Simulation summary

r2SCAN+SOC run on orthorhombic FO2Ta (space group Imma, No. 74), holes in the valence band finished: Seebeck coefficient at 600 K and a carrier concentration of 1e+18 cm⁻³ = 765 uV/K, Seebeck coefficient at 600 K and a carrier concentration of 1e+19 cm⁻³ = 566 uV/K, Seebeck coefficient at 600 K and a carrier concentration of 1e+20 cm⁻³ = 368 uV/K, Seebeck coefficient at 600 K and a carrier concentration of 1e+21 cm⁻³ = 174 uV/K